Simulation summary

formula & case & theory & remark & net areal density of Al atoms added per cycle at 300 °C [atoms/nm²] & net areal density of Ir atoms added per cycle at 300 °C [atoms/nm²] & net areal density of Al atoms added per cycle at 400 °C [atoms/nm²] & net areal density of Ir atoms added per cycle at 400 °C [atoms/nm²] \\
\hline
thermal ALD of IrAl on Al/Ir-terminated IrAl(110) from Ir(EtCp)(cod), then Al(N(CH3)2)3, then H2 & doses: 10 Pa for 2 s then 100 Pa for 10 s then 100 Pa for 10 s, with 5 s purges, cod: 1,5-cyclooctadiene & a mean-field microkinetic model on rev-vdW-DF2 (worse than guessing on published processes) & this model missed its lab check; the model has no sink for the precursor's carbon, so any that stays limits growth; the cycles deposit an excess of the co-reactant's metal, with solid Al4C3 favoured & 1.3 & 0.00 & 1.9 & 0.00 \\